Simulation summary

Crystal, Symmetry, System, Functional, Remark, Result
EuGe2, Cmmm, "(110) surface, ending in half a plane of Eu over Ge", DFT (r2SCAN), -, work function Φ 2.53 eV
tetragonal Ba₂InO₃F, "P4/nmm, No. 129", "barium vacancy (V_Ba), site 2c at 0.25 0.25 0.38", DD-RSH-CAM, further charges may be stable, (-1/+2) transition level above the valence band 0.89 eV; (-1/+2) transition level below the conduction band 4.21 eV; (-2/-1) double acceptor level above the valence band 1.48 eV; (-2/-1) double acceptor level below the conduction band 3.62 eV
Y4C7, P21/c, interstitial H, hybrid DFT (HSE06), -, (0/+1) donor level above the valence band 0.32 eV; (0/+1) donor level below the conduction band 0.00 eV
monoclinic HfO2, P21/c, Sn on Hf's site next to Sr on Hf's site, hybrid DFT (HSE06), -, "association energy (Fermi level in the middle of the gap, energy cost of separating the pair) 0.20 eV"
(101)-oriented triclinic Mn₃Nb(PO₄)₄ surface, "P1, No. 1", "O termination above O and O, from the bulk band edges", r2SCAN+U, -, E_vac − E_CBM 6.41 eV
(Ta₀.₆₂₅Ru₀.₃₇₅)₂O₅, "C2/c, No. 15", random-alloy phase, DFT (r2SCAN), -, energy of mixing 38.4 meV/atom; interaction parameter Ω 0.574 eV per shared site; ρ 7.86 g/cm³; relative excess volume V^E/V_Vegard 0.8 %
(101)-oriented tetragonal Zr₈Si surface, "I4/mmm, No. 139", a half-occupied layer of Zr₂Si termination above 3 Zr, DFT (r2SCAN), -, work function Φ 3.76 eV
ZnMnCrS4, Imma, "(101) surface, ending in Mn over Zn", DFT (r2SCAN), -, work function Φ 2.88 eV
monoclinic Be₂Si₂As₃P, "C2, No. 5", "antisite silicon on the beryllium sublattice (Si_Be), in the growth that favours it most", r2SCAN with HSE06 band edges, further charges may be stable, energy of defect formation with the Fermi level at the gap centre 1.17 eV
monoclinic ZrO2, P21/c, F on O's site next to Mg on Zr's site, hybrid DFT (HSE06), the host may rearrange around F_O–Mg_Zr(+1), (-1/+1) transition level above the valence band 1.14 eV; (-1/+1) transition level below the conduction band 4.07 eV
(010)-oriented monoclinic MgTeO₄ surface, "P2/c, No. 13", 2 O termination above Mg, DFT (r2SCAN), -, mean in-plane tensile surface stress 1.2 N/m
(001)-oriented CaBe2Ge2-type LaPt₂Ge₂ surface, -, La termination above Pt, DFT (r2SCAN), -, work function Φ 2.43 eV
scheelite-type CaSeO₄, -, oxygen-site nitrogen (N_O), r2SCAN with HSE06 band edges, further charges may be stable, (-1/0) acceptor level above the valence band 2.88 eV; (-1/0) acceptor level below the conduction band 2.89 eV
fluorite-type CaF₂, -, "indium–vacancy pair moving on the calcium sublattice, -1 charge state", DFT (r2SCAN), this method missed its lab check, activation energy for 3D migration 2.41 eV
monoclinic Ag₂HgGeTe₂S₂, "C2, No. 5", self-trapped hole polaron, r2SCAN+rVV10, no self-trapped carrier was found, polaron stabilization energy 0.00 eV
monoclinic Sr₆Y₂Al₄O₁₅, "C2, No. 5", "antisite strontium on the yttrium sublattice (Sr_Y), in the growth that favours it most", r2SCAN with HSE06 band edges, further charges may be stable, E_form at the VBM (q = +1) 1.14 eV; E_form at the VBM (q = 0) 1.55 eV; E_form at the VBM (q = -1) 2.87 eV
2H-WSe2, P63/mmc, N on Se's site, r2SCAN+rVV10 with HSE06 band edges, -, (-1/0) acceptor level above the valence band 0.28 eV; (-1/0) acceptor level below the conduction band 1.22 eV
(01-12)-oriented rhombohedral Ni₃S₂ surface, "R32, No. 155", a half-occupied layer of Ni termination above Ni and 2 S, DFT (r2SCAN), -, work function Φ 5.28 eV
Li7NbO6, R3, "Li vacancy, site 9b at 0.02 0.73 0.56", r2SCAN with HSE06 band edges, "further charges may be stable; The perfect crystal gains by a distortion that a defect or a carrier set off in another calculation, so it is probably unstable at 0 K, and these numbers are for the undistorted form", number of unpaired electrons (q = 0) 1; number of unpaired electrons (q = -1) 0.00
alpha-PbO, "P4/nmm, No. 129", "oxygen-site sulfur (S_O), in the growth that favours it most", r2SCAN+rVV10 with HSE06 band edges, further charges may be stable, E_form at the VBM (q = +2) 1.09 eV; E_form at the VBM (q = 0) 1.51 eV
(001)-oriented monoclinic Ta₅NbC₆ surface, "C2/m, No. 12", a half-occupied layer of Ta₂Nb termination above 3 C, DFT (r2SCAN), -, work function Φ 3.69 eV
(10-10)-oriented ZrNiAl-type LaPdSn surface, -, a half-occupied layer of LaPdSn termination above Sn, DFT (r2SCAN), -, work function Φ 3.66 eV
rhombohedral LaAlO₃, "R-3c, No. 167", nitrogen–vacancy complex (N_O–V_Al), hybrid DFT (HSE06), the host may rearrange around N_O–v_Al(+4), total magnetic moment in charge state +4 0 Bohr magnetons
orthorhombic ordered Mg₀.₅Zn₀.₅Se, "Pmn2₁, No. 31", "magnesium-site cobalt (Co_Mg), in the growth that favours it most", r2SCAN+rVV10 with HSE06 band edges, -, E_form at the VBM (q = +2) 0.51 eV; E_form at the VBM (q = +1) 0.04 eV; E_form at the VBM (q = 0) 0.15 eV; E_form at the VBM (q = -1) 2.78 eV